Q: What does HSE03 give for a neutral Se vacancy (next to 1 Ga and 2 In) in a sheet of InGaSe2 (48-atom cell) (remark: doubtful)?
A: The conduction band minimum below the vacuum level is 3.6 eV.

Q: What does DFT-LDA give for the InGaZnO₄(112̄0) surface (R3m, no. 160) (t_film = 8.2 Å)?
A: The conduction band minimum below the vacuum level is 4.9 eV.